Within ωB97X-D3(BJ), gaseous SbCl2(NCO)⁺ (doublet, cation of: dichloro(isocyanato)antimony) is found to have a Sb–Cl distance (center to ligand) of 2.244 angstrom, a Sb–N distance of 1.945 angstrom, a ∠Cl–Sb–Cl of 107 deg, a Cl-Sb-N bond angle (min.) of 103 deg and a largest Cl–Sb–N bond angle of 107 deg.
Within ωB97X-D3(BJ), gaseous SbCl2(SH) (name: dichloro(sulfanyl)antimony) is found to have a Sb–Cl distance (center to ligand) of 2.330 angstrom, a Sb–S distance of 2.380 angstrom, a ∠Cl–Sb–Cl of 95 deg, a Cl-Sb-S bond angle (min.) of 97 deg and a largest Cl–Sb–S bond angle of 98 deg.
Within PBE0-D3(BJ), gaseous SbCl is found to have a Sb-Cl bond length (central atom to ligand) of 2.338 angstrom, a q_IAO of the central Sb of 0.34 e and a net atomic charge of the central antimony atom by Bader partitioning of 0.55 e.